We ran PBE on a neutral Hf vacancy defect (site 2 of 2) in rhombohedral Hf3 N5 Ti2 (space group #166) (40-atom host supercell, chemical potentials taken from the elemental phases) (remark: doubtful) and found that its formation energy is 2.63 eV.

When a 2D slab of alpha-tin monoxide (4 ML) is calculated with vdW-DF-C09, the cleavage energy is 0.62 J/m².

We ran PBE on the (11-20) surface of TiSiC2 (space group P63mc) (4.8 Å film) and found that its surface energy is 1.95 J/m².

When a 2D slab of Ge2 S7 Se1 Sn2 is calculated with HSE03 (remark: doubtful), the electron affinity is 5.41 eV.

When the (110) surface of Sn (space group Fm-3m) (5.1 Å film) is calculated with PET-OMat-S (machine-learned potential), the surface energy is 0.27 J/m². Experimentally, Sn (I41/amd) has a mean surface energy of 0.673 J/m² (at melting point, in vacuum, zero creep).

We ran PBEsol on the (010) surface plane of orthorhombic tantalum pentoxide (Ta2O5) (space group #65) (19.5 Å slab) and found that its computed band gap is 0.93 eV. Experiment gives bulk Ta2O5 (phase not stated) a band gap of 3.9 eV.

We ran r²SCAN on substitutional P on the C site (next to 1 Hf and 3 Si) in trigonal C2 Hf1 Si1 (space group #156) (8.33% P substitution) (remark: doubtful: the moment doesn't fit the electron count, so bands are partly filled on this k-mesh) and found that its net spin moment of the cell is 0.562 μB and its largest spin moment on one atom is 0.090 μB.

When substitutional Mg on the Sb site in orthorhombic antimony sulfoiodide (SbSI) (space group #62) (sublattice concentration 1/8) is calculated with PBE+D3(BJ), the lattice constant a is 8.492 Å, the lattice constant b is 3.971 Å, the lattice constant c is 10.19 Å, the mean distance from the doped site to its 3 nearest neighbours is 2.534 Å and the change in volume per atom is -0.747 %.

We ran WC on the (001) surface plane of orthorhombic titanium dioxide (TiO2) (space group #62) (9.1 Å slab) and found that its electron affinity is 3.85 eV. Experiment gives TiO2 (rutile, P42/mnm) an electron affinity of 4 eV (single crystal, vacuum-reduced n-type, derived using Au work function 4.9 eV, Au Schottky barrier height).

When the (10-10) surface plane of hexagonal molybdenum mononitride (MoN) (space group #194) (12.3 Å slab) is calculated with r²SCAN, the density of states within about 0.2 eV of the Fermi level is 0.509 states/eV per atom.

When substitutional Mn on the Ag site (site 2 of 3) in trigonal Ag1 Cl2 Na1 (space group #156) (sublattice concentration 1/9) is calculated with PBEsol (remark: doubtful: the moment doesn't fit the electron count, so bands are partly filled on this k-mesh), the net spin moment of the cell is 4.444 μB and the largest spin moment on one atom is 4.312 μB.

When substitutional N on the O site (site 3 of 3) in monoclinic O5 P1 Sb1 (space group #15) (sublattice concentration 1/20) is calculated with optB88-vdW, the net spin moment of the cell is 1 μB and the largest spin moment on one atom is 0.779 μB.